Relaxed structures from a DFT study of Ag on Zn's site next to In on Zn's site in ZnO (P63mc)

They can include metastable forms, forms that only their symmetry keeps from distorting, and reference structures, such as a clean host or a free molecule. Many lattices were held, and may come from another functional. Learned potentials proposed many of the starting structures, and made any amorphous part.

A supercell with the defect (1 Ag, 1 In, 70 O and 68 Zn atoms), relaxed in r2SCAN:
140
Lattice="0 11.2078 -5.2115 8.0885 -8.4059 -5.2115 -8.0885 -8.4059 -5.2115" pbc="T T T"
O -0.017 -9.298 -13.655
O 0.008 -3.733 -13.655
Zn -1.613 -4.656 -13.052
Zn 3.234 -1.867 -13.11
Zn -3.238 -1.834 -13.068
Zn 0.003 -7.454 -13.022
Zn 1.607 -4.679 -13.004
Zn -0.011 -1.874 -13.009
O 0.003 -13.077 -11.052
O -1.597 -10.28 -11.075
O -3.153 -7.508 -11.111
O -1.617 -4.682 -11.086
O 3.234 -1.87 -11.089
O -3.239 -1.807 -11.104
O -1.616 0.94 -11.06
O -4.853 0.952 -11.062
O 1.618 -10.27 -11.043
O 0.022 -7.476 -11.045
O 3.235 -7.484 -11.043
O 1.609 -4.679 -11.029
O -0.021 -1.877 -11.036
O 1.62 0.948 -11.013
O 4.852 0.948 -11.015
Zn -3.181 -3.652 -10.464
Zn 1.619 -0.951 -10.464
Zn 4.849 -0.951 -10.465
Zn 0.01 -14.932 -10.415
Zn -1.612 -12.145 -10.446
Zn 1.587 -12.121 -10.375
Zn 0.006 -9.344 -10.419
Zn -1.558 -6.521 -10.419
Zn 1.635 -6.542 -10.409
Zn -0.009 -3.744 -10.411
Zn 3.235 -3.725 -10.449
Zn -4.852 -0.914 -10.423
Zn -1.624 -0.921 -10.409
Zn -6.474 1.855 -10.412
Zn -3.233 1.855 -10.412
Zn -0.014 1.883 -10.437
Zn 3.236 1.873 -10.395
Zn 6.486 1.883 -10.436
O -6.697 -3.601 -8.565
O -3.014 -3.605 -8.563
O -1.606 -12.145 -8.472
O -3.21 -9.375 -8.462
O -4.853 -6.796 -8.46
O -1.62 -6.541 -8.453
O 3.235 -3.729 -8.464
O 1.614 -0.95 -8.475
O 4.857 -0.95 -8.475
O -4.854 -0.92 -8.451
O -0.014 1.888 -8.462
O 6.484 1.888 -8.461
O 1.606 4.694 -8.469
O 4.866 4.694 -8.468
O 1.581 -12.113 -8.379
O 0.004 -9.33 -8.441
O 3.234 -9.339 -8.43
O 1.627 -6.546 -8.432
O 4.845 -6.546 -8.432
O 0.032 -3.747 -8.445
O 6.438 -3.749 -8.445
O -1.603 -0.894 -8.443
O -6.469 1.867 -8.439
O -3.237 1.868 -8.439
O 3.235 1.876 -8.381
O -4.853 4.627 -8.38
O -1.625 4.673 -8.444
Zn 1.575 0.909 -7.904
Zn 4.894 0.909 -7.907
Zn 3.236 3.791 -7.904
Zn 1.622 6.571 -7.857
Zn -4.851 -10.259 -7.824
Zn -1.597 -10.293 -7.822
Zn 1.616 -10.254 -7.786
Zn 4.853 -10.255 -7.79
Zn -3.185 -7.518 -7.776
Zn 0.001 -7.464 -7.822
Zn 3.236 -7.48 -7.798
Zn -1.606 -4.668 -7.814
Zn 1.636 -4.671 -7.834
Zn 4.836 -4.671 -7.833
Zn -0.016 -1.881 -7.847
Zn 3.237 -1.866 -7.844
Zn 6.487 -1.883 -7.848
Zn -6.478 -1.844 -7.808
Zn -3.233 -1.848 -7.81
Zn -4.852 0.939 -7.808
Zn -1.622 0.95 -7.811
Zn -3.225 3.728 -7.79
Zn -0.004 3.751 -7.842
Zn -1.603 6.531 -7.798
Ag -4.861 -4.57 -7.66
O 1.623 -4.658 -5.853
O 4.847 -4.658 -5.852
O -0.021 -1.873 -5.864
O 3.235 -1.837 -5.862
O 1.535 0.898 -5.899
O -0.002 3.724 -5.876
O 3.235 3.846 -5.897
O 1.62 6.601 -5.893
O -6.477 -7.486 -5.818
O -3.231 -7.486 -5.819
O -0.01 -7.458 -5.845
O 3.235 -7.472 -5.815
O 6.479 -7.457 -5.844
O -1.62 -4.672 -5.841
O -3.235 -1.864 -5.832
O -1.64 0.931 -5.835
O -3.228 3.727 -5.817
O -1.598 6.528 -5.824
O -0.002 9.345 -5.848
O -4.852 -4.682 -5.413
In 3.235 1.889 -5.256
Zn 1.563 4.755 -5.255
Zn -4.854 -6.586 -5.161
Zn -1.63 -6.527 -5.205
Zn 1.607 -6.521 -5.237
Zn 4.862 -6.522 -5.236
Zn -3.204 -3.716 -5.164
Zn -0.006 -3.739 -5.235
Zn 3.234 -3.716 -5.24
Zn 1.588 -0.982 -5.213
Zn 4.883 -0.982 -5.214
Zn -4.853 -0.947 -5.2
Zn -1.624 -0.936 -5.208
Zn -3.252 1.865 -5.198
Zn -0.061 1.885 -5.208
Zn -1.608 4.662 -5.2
Zn 0.004 7.485 -5.198
O -0.01 -3.738 -3.26
O 3.236 -3.713 -3.271
O -3.198 -3.709 -3.167
O 1.594 -0.969 -3.249
O -1.622 -0.925 -3.23
O 0.002 1.863 -3.242
Zn -0.021 -1.886 -2.609
Zn -1.618 0.94 -2.608
Zn 1.567 0.887 -2.562
Zn -0.01 3.736 -2.601
